DFT results

transition state of the gas-phase ligand exchange VOCl3 + SiH3N(CH3)2 → VO(N(CH3)2)Cl2 + SiH3Cl, singlet reaction channel
functional: ωB97X-D3(BJ)
bond-forming Si···Cl distance: 2.19 angstrom
Mayer bond order of the forming Si-Cl bond: 0.78

gas-phase reaction MoOCl4 + Si(OH)3(Si(OH)3) → MoO(Si(OH)3)Cl3 + SiCl(OH)3, second reactant: a molecular model of an oxygen vacancy, which is an Si-Si bond; surface modeled: silica
functional: ωB97X-D3(BJ)
length of the newly formed Si–Cl bond in the second product: 2.06 angstrom
second-product Mayer bond order for the newly created Si–Cl bond: 1.13
Hirshfeld atomic charge of Si in the second reaction product: 0.52 e

the reactant complex of the gas-phase ligand exchange NiCl2 + SiH2I2 → NiClI + SiH2ClI, triplet
functional: ωB97X-D3(BJ)
r(Si–Cl) for the bond made in the reaction: 3.23 angstrom
Si-Cl MBO (bond formed on reaction): 0.10